Simulation summary

Q: What does PBEsol+U+V (U and V by linear response) give for Cu2NiSiO5 (C2/m) (element: Cu)?
A: The largest moment of an atom by PBEsol+U+V is 1.71 μB.

Q: What does PBEsol+U+V (U and V by linear response) give for Co15Sn(CO3)16 (R-3) (element: Co)?
A: The largest moment of an atom by PBEsol+U+V is 2.66 μB.